- α-calcium difluoride, migration of the Sn interstitial, path: the lowest for long-range travel, charge 0: r²SCAN (remark: depends on the cell's size; a rival form or path lies close; it may have changed its form; not checked against measurements) migration barrier at a hydrostatic volumetric strain of +1.5% 1.100 eV, activation energy for migration in the most favorable orientation, (001) biaxial strain of +2% 0.927 eV